Simulation summary

* arsenic selenide (As₂Se₃) in C2/m: HSE06+D3(BJ) computed bandgap 1.08 eV [experiment: As2Se3 (amorphous): optical gap = 1.76 eV (Tauc plot)]
* ordered Ga₀.₂₅Al₀.₇₅Sb₀.₇₅As₀.₂₅ in Pmm2, (100) in-plane biaxial strain of -0.75%: DFT-PBEsol computed bandgap 0.53 eV
* Ni6Zn2N in P4/mmm: hybrid DFT (HSE06) computed bandgap 0.00 eV
* In₂BNP₂ in Cm, -2.25% strain applied along the [001] axis: DFT-PBEsol computed bandgap 0.00 eV
* CsK3AuCl3 in Pm-3m, +3% biaxial strain in the (111) plane, other dimensions held: HISS+SOC computed bandgap 4.30 eV
* RuPt in Pmma, on the lattice of FePt: AM05+SOC computed bandgap 0.00 eV
* ordered EuGa₀.₅Al₀.₅ in R3m: r2SCAN+D3(BJ) (remark: doubtful: it relaxed to a cell whose proportions differ from the given one's by over 8%) computed bandgap 0.00 eV
* NiAlF₆ in C2/m: hybrid DFT (HSE06) computed bandgap 3.20 eV